First-principles data

compound; space group; theory; remark; magnetization M [μB/atom]
hexagonal Au2ZnGa2; P63/mmc; r²SCAN; -; 0.00
Ga4SnSb2Se; I-4; r2SCAN+rVV10; -; 0.00
orthorhombic strontium dioxide (SrO2); Immm; r²SCAN; -; 0.00
Fe7Al; Im-3m; r²SCAN; -; 2.24
tetragonal Zr3GeO8; I-42m; r²SCAN; -; 0.00
C15 CaNi2; Fd-3m; r²SCAN; the magnetic order is undecided; 0.13
orthorhombic Ca3Zn; Cmcm; r²SCAN; the magnetic order is undecided; 0.07
Cu9S5; R-3m; GGA-PBEsol; -; 0.00
monoclinic HgAu2SiSe2S2; C2; r²SCAN; -; 0.00
hexagonal Mn2Sn3O8; P63mc; HSE; -; 0.00
trigonal SnSb2Te3; P-3m1; vdW-DF-cx; -; 0.00
ErPSe4; P-1; r²SCAN; 4f moments left out; 0.00
monoclinic Na2S4O6·2H2O; C2; r²SCAN; -; 0.00
ramsdellite-type titanium(IV) oxide; -; HSE; -; 0.00
rhombohedral TiNb5C4; R-3m; r²SCAN; -; 0.00
tetragonal LiSbSe2; I41/amd; r²SCAN; -; 0.00
tetragonal silver hexafluorotantalate (AgTaF6); P42/mcm; r2SCAN+rVV10; -; 0.00
tetragonal Al2TeS2; I41md; r²SCAN; -; 0.00
trigonal Nd3P2Te; P-3m1; r²SCAN; 4f moments left out; 0.00
rhombohedral ordered MgTe0.25Se0.75; R3m; r2SCAN+rVV10; -; 0.00
rhombohedral ZrTiC; R3m; r²SCAN; -; 0.00
hexagonal MnNiGa; P63/mmc; r²SCAN; -; 1.33
V3AsTe3; P63/m; r2SCAN+rVV10; -; 0.00
orthorhombic LiSrSb; Pnma; r2SCAN+rVV10; -; 0.00